Simulation summary

Q: What does r²SCAN give for Sr3Mg2Cu4 in C2/m, monoclinic?
A: The mean Bader charge (Sr) is 1.24 e, the mean Bader charge (Mg) is 1.04 e and the mean Bader charge (Cu) is -1.45 e.

Q: What does r²SCAN give for Ba2AgTl3 in Cm, monoclinic?
A: The mean Bader charge (Ba) is 1.23 e, the mean Bader charge (Ag) is -0.59 e and the mean Bader charge (Tl) is -0.62 e.

Q: What does r²SCAN give for NiZn2In in Cmcm?
A: The mean Bader charge (Ni) is -0.57 e, the mean Bader charge (Zn) is 0.11 e and the mean Bader charge (In) is 0.35 e.

Q: What does r2SCAN+rVV10 give for YSnBr5 in P21/m, monoclinic?
A: The mean Bader charge (Y) is 2.08 e, the mean Bader charge (Sn) is 1.19 e and the mean Bader charge (Br) is -0.65 e.

Q: What does r²SCAN give for CuSc7S5 in Cmcm, orthorhombic?
A: The mean Bader charge (Cu) is -2.29 e, the mean Bader charge (Sc) is 1.50 e and the mean Bader charge (S) is -1.65 e.

Q: What does r2SCAN+rVV10 give for tripotassium arsenide in P63/mmc, hexagonal?
A: The mean Bader charge (K) is 0.69 e and the mean Bader charge (As) is -2.08 e.

Q: What does r²SCAN give for Co3Pt in I4/mmm, tetragonal?
A: The mean Bader charge (Co) is 0.32 e and the mean Bader charge (Pt) is -0.95 e.

Q: What does r2SCAN+rVV10 give for Si(NH3)2F4 in P21/c?
A: The mean Bader charge (Si) is 3.36 e, the mean Bader charge (N) is -1.37 e, the mean Bader charge (H) is 0.48 e and the mean Bader charge (F) is -0.87 e.

Q: What does r²SCAN give for Y3SiO in Pnma, orthorhombic?
A: The mean Bader charge (Y) is 1.36 e, the mean Bader charge (Si) is -2.54 e and the mean Bader charge (O) is -1.54 e.

Task: estimate the r2SCAN+U result for SrCa7Mn6Cr2O23 in P1.
Answer: mean Bader charge (Sr) 1.60 e, mean Bader charge (Ca) 1.60 e, mean Bader charge (Mn) 1.94 e, mean Bader charge (Cr) 2.00 e and mean Bader charge (O) -1.24 e

Q: What does r2SCAN+U give for Cs3Fe2F9 in P63/mmc, hexagonal?
A: The mean Bader charge (Cs) is 0.94 e, the mean Bader charge (Fe) is 2.09 e and the mean Bader charge (F) is -0.78 e.

Task: estimate the r2SCAN+rVV10 result for C14H18Cl2N2S2 in P21/c, monoclinic.
Answer: mean Bader charge (C) 0.10 e, mean Bader charge (H) 0.16 e, mean Bader charge (N) -1.37 e, mean Bader charge (S) 0.01 e and mean Bader charge (Cl) -0.77 e